Within optB88-vdW//rev-vdW-DF2, the surface reaction CH$_{3}$OH(ads) → CH$_{2}$OH(ads) + H(ads) on Cp-covered Rh(211) (1.7 Cp nm⁻²) (1.78 nm² surface supercell) (remark: the same calculation in rev-vdW-DF2 missed its lab check on clean surfaces' barriers; the search may have missed a lower arrangement of the layer; any barrier to entering the layer is left out) is found to have an E$_{TS}$ relative to the gas-phase reactant of -0.13 eV.
Within rev-vdW-DF2, the band of the symmetric N-H stretch of hydrogen-bonded NH2 bonded to Si (one mode per cell) at the reacting site after the step N-H* + Ru(EtCp)(dmpd) → N-Ru(EtCp)* + Hdmpd (dmpd = 2,4-dimethylpentadienyl) on β-Si$_{3}$N$_{4}$(0001) covered with NH$_{2}$ (6.0 nm⁻²) and NH (6.0 nm⁻²) (1.5 nm² supercell) (remark: not checked against measurements; the product may have lower forms) is found to have an IR intensity per cell from the dynamic dipole normal to the surface of 25 km/mol.